First-principles data

r2SCAN with HSE06 band edges gives a P_S center in zinc-blende ZnS (space group F4̄3m, cubic) a transition level above valence band (+2/+1) of 0.08 eV, a transition level below conduction band (+2/+1) of 3.29 eV, a transition level above valence band (0/-1) of 1.01 eV and a transition level below conduction band (0/-1) of 2.36 eV. As measured, ZnS (phase not stated) has a defect level above the valence band of 550 meV (for P, acceptor).